{"formula": "ZrTaNb₂N₄", "sg": "P3m1, trigonal", "case": "(112̄0) surface plane, film 4.5 angstroms in thickness", "xc": "r²SCAN+D3(BJ)-ATM", "workfunction [eV]": 4.0}
{"formula": "K₅NaMnCl₈", "sg": "Immm, orthorhombic", "xc": "DFT-PBEsol", "theoretical band gap [eV]": 2.5}
{"formula": "Hf₂Ge", "sg": "I4/mcm, tetragonal", "case": "(101) surface plane, film 4.1 angstroms in thickness", "xc": "MACE-MPA-0 (machine-learned potential)", "surface energy σ [J/m^2]": 1.8}
{"formula": "InGaAlAs₃", "case": "(010) film, ~10 Å thick ({100} of the parent tetragonal lattice), outermost As replaced by Sb", "xc": "DFT (r2SCAN)", "CBM depth below vacuum [eV]": 4.1}